{"compound": "vanadium chromium iron silicide (VCrFeSi)", "space_group": "F-43m", "system": "(110)-oriented surface, 8.0 Å film", "method": "r²SCAN", "remark": "doubtful", "density of electronic states g(E) within roughly 0.2 eV on either side of the Fermi level [states/eV per atom]": 0.591, "spin polarisation near the Fermi level [%]": -20.22, "maximum local spin moment [Bohr magnetons]": 3.221}
{"compound": "intermetallic Pt8In", "space_group": "I4/mmm", "system": "(100)-oriented surface, 16.8 Å film", "method": "r²SCAN", "density of electronic states g(E) within roughly 0.2 eV on either side of the Fermi level [states/eV per atom]": 1.038}
{"compound": "cobalt tin germanide (Co2SnGe)", "space_group": "P21/c", "system": "(001)-oriented surface, 10.7 Å film", "method": "HSE", "density of electronic states g(E) within roughly 0.2 eV on either side of the Fermi level [states/eV per atom]": 0.208, "spin polarisation near the Fermi level [%]": 18.47, "maximum local spin moment [Bohr magnetons]": 1.891}
{"compound": "intermetallic WMo", "space_group": "Fd-3m", "system": "(111)-oriented surface, 7.3 Å film", "method": "GGA-PBEsol", "density of electronic states g(E) within roughly 0.2 eV on either side of the Fermi level [states/eV per atom]": 0.789}
{"compound": "intermetallic ScAgZnAl", "space_group": "F-43m", "system": "(110)-oriented surface, 4.5 Å film", "method": "optPBE-vdW", "density of electronic states g(E) within roughly 0.2 eV on either side of the Fermi level [states/eV per atom]": 0.999}
{"compound": "intermetallic Au6Ag5In", "system": "thin (001)-oriented layer, about 12 Å thick ({110} on the underlying tetragonal axes), with Pd for the outermost Au", "method": "WC", "density of electronic states g(E) within roughly 0.2 eV on either side of the Fermi level [states/eV per atom]": 0.301}
{"compound": "calcium gold antimonide (Ca2Au6Sb)", "space_group": "P-3m1", "method": "r2SCAN+rVV10", "density of electronic states g(E) within roughly 0.2 eV on either side of the Fermi level [states/eV per atom]": 0.288}
{"compound": "intermetallic Ag2In3", "space_group": "P4/mbm", "system": "(100)-oriented surface, 3.7 Å film", "method": "GGA-PBEsol", "remark": "doubtful", "density of electronic states g(E) within roughly 0.2 eV on either side of the Fermi level [states/eV per atom]": 0.428}
{"compound": "WC-type ruthenium monoboride", "system": "(11-20)-oriented surface, 8.5 Å film", "method": "GGA-PBEsol", "density of electronic states g(E) within roughly 0.2 eV on either side of the Fermi level [states/eV per atom]": 0.475}
{"compound": "scandium palladium germanide (ScPd7Ge2)", "space_group": "I4/mmm", "system": "(100)-oriented surface, 8.0 Å film", "method": "r²SCAN", "density of electronic states g(E) within roughly 0.2 eV on either side of the Fermi level [states/eV per atom]": 0.368}
{"compound": "palladium zinc boride (Pd6Zn2B)", "space_group": "Fm-3m", "system": "(111)-oriented surface, 4.6 Å film", "method": "HSE", "remark": "doubtful", "density of electronic states g(E) within roughly 0.2 eV on either side of the Fermi level [states/eV per atom]": 0.337}
{"compound": "calcium manganese ruthenium germanide (CaMnRuGe2)", "space_group": "I-4m2", "method": "r²SCAN", "density of electronic states g(E) within roughly 0.2 eV on either side of the Fermi level [states/eV per atom]": 0.403, "spin polarisation near the Fermi level [%]": -17.52, "maximum local spin moment [Bohr magnetons]": 3.317}
{"compound": "intermetallic BaYAg2", "space_group": "P4/mmm", "system": "(110)-oriented surface, 8.0 Å film", "method": "GGA-PBEsol", "density of electronic states g(E) within roughly 0.2 eV on either side of the Fermi level [states/eV per atom]": 1.033}
{"compound": "Mg2LaAu4Zn", "space_group": "R-3m", "system": "(11-20) surface, 4.5 Å film", "method": "HSE", "density of electronic states g(E) within roughly 0.2 eV on either side of the Fermi level [states/eV per atom]": 0.455}
{"compound": "tantalum tungsten sulfide (TaW2S6)", "space_group": "Cm", "system": "two-dimensional structure, 1 layer", "method": "EV93", "density of electronic states g(E) within roughly 0.2 eV on either side of the Fermi level [states/eV per atom]": 0.317}
{"compound": "intermetallic AgCuAl", "space_group": "P21/m", "system": "(010)-oriented surface, 8.8 Å film", "method": "r²SCAN", "remark": "doubtful", "density of electronic states g(E) within roughly 0.2 eV on either side of the Fermi level [states/eV per atom]": 0.322}
{"compound": "intermetallic CaAuGa", "system": "thin (100)-oriented layer, about 8 Å thick (on the ordered crystal's own axes), with Ba for the outermost Ca", "method": "rev-vdW-DF2", "density of electronic states g(E) within roughly 0.2 eV on either side of the Fermi level [states/eV per atom]": 0.601}
{"compound": "intermetallic Hf5In2", "space_group": "C2/m", "method": "GGA-PBEsol", "density of electronic states g(E) within roughly 0.2 eV on either side of the Fermi level [states/eV per atom]": 0.942, "G_Hill [GPa]": 38.82, "polycrystalline Young's modulus (Hill) [GPa]": 103.8, "VRH Poisson's ratio": 0.338, "longitudinal acoustic velocity (polycrystalline average) [km s⁻¹]": 3.564, "vt (polycrystal) [km s⁻¹]": 1.765}
{"compound": "AlGa5N3As3", "space_group": "P31m", "system": "(10-10)-oriented surface, 16.0 Å film", "method": "vdW-DF-cx", "density of electronic states g(E) within roughly 0.2 eV on either side of the Fermi level [states/eV per atom]": 0.048}
{"compound": "intermetallic Mg5PdCu4", "space_group": "P4/mmm", "system": "(110)-oriented surface, 4.4 Å film", "method": "r²SCAN", "density of electronic states g(E) within roughly 0.2 eV on either side of the Fermi level [states/eV per atom]": 0.471}
{"compound": "La4YGa5", "space_group": "P4/mmm", "system": "(110) surface, 10.3 Å film", "method": "r²SCAN", "density of electronic states g(E) within roughly 0.2 eV on either side of the Fermi level [states/eV per atom]": 0.662}
{"compound": "strontium titanium oxide (Sr3Ti2O6)", "space_group": "I4/mmm", "system": "(101)-oriented surface, 7.6 Å film", "method": "GGA-PBEsol", "density of electronic states g(E) within roughly 0.2 eV on either side of the Fermi level [states/eV per atom]": 0.515}
{"compound": "Ca2In2Bi3", "space_group": "C2/m", "system": "(110) surface, 8.7 Å film", "method": "optB88-vdW", "density of electronic states g(E) within roughly 0.2 eV on either side of the Fermi level [states/eV per atom]": 0.601}
{"compound": "tantalum telluride (TaTe5)", "space_group": "Cmcm", "system": "two-dimensional structure, 2 layers", "method": "r2SCAN+D3(BJ)-ATM", "density of electronic states g(E) within roughly 0.2 eV on either side of the Fermi level [states/eV per atom]": 0.424}
{"compound": "hafnium zirconium titanium telluride (HfZr2TiTe8)", "space_group": "P2/m", "system": "two-dimensional structure, 2 layers", "method": "r2SCAN+SOC", "remark": "doubtful", "density of electronic states g(E) within roughly 0.2 eV on either side of the Fermi level [states/eV per atom]": 0.221}
{"compound": "Y2SiSe", "space_group": "R-3m", "system": "(10-10)-oriented surface, 3.5 Å film", "method": "r2SCAN+D3(BJ)", "density of electronic states g(E) within roughly 0.2 eV on either side of the Fermi level [states/eV per atom]": 0.565}
{"compound": "AuGeP2", "space_group": "I-42d", "method": "HSE", "density of electronic states g(E) within roughly 0.2 eV on either side of the Fermi level [states/eV per atom]": 0.415}
{"compound": "HfIr2Zn", "space_group": "Fm-3m", "system": "(110) surface, 8.8 Å film", "method": "GGA-PBEsol", "density of electronic states g(E) within roughly 0.2 eV on either side of the Fermi level [states/eV per atom]": 0.459}
{"compound": "Au2Ca2PSb", "space_group": "P3m1", "method": "GGA-PBEsol", "density of electronic states g(E) within roughly 0.2 eV on either side of the Fermi level [states/eV per atom]": 0.123, "G_Hill [GPa]": 30.83, "polycrystalline Young's modulus (Hill) [GPa]": 79.01, "second-order elastic constant C11 [GPa]": 148.7, "second-order elastic constant C12 [GPa]": 83.92, "second-order elastic constant C13 [GPa]": 29.76}
{"compound": "intermetallic YCu2Ga2", "space_group": "P4/nmm", "system": "(100)-oriented surface, 4.0 Å film", "method": "mBEEF", "density of electronic states g(E) within roughly 0.2 eV on either side of the Fermi level [states/eV per atom]": 0.722}
{"compound": "barium gold oxide (BaAuO2)", "space_group": "P63/mmc", "system": "(11-20)-oriented surface, 8.4 Å film", "method": "r²SCAN", "remark": "doubtful: a missing or small moment may come from starting with too little spin, or none", "density of electronic states g(E) within roughly 0.2 eV on either side of the Fermi level [states/eV per atom]": 1.649}
{"compound": "intermetallic ZrPtZn2", "space_group": "F-43m", "system": "(110)-oriented surface, 8.9 Å film", "method": "HSE", "density of electronic states g(E) within roughly 0.2 eV on either side of the Fermi level [states/eV per atom]": 0.512}